Computed values

compound, symmetry, theory, frequency of the lowest Γ-point optical mode (negative values denote imaginary frequencies) [1/cm]
B2AsSb, No. 156, WC, 104.6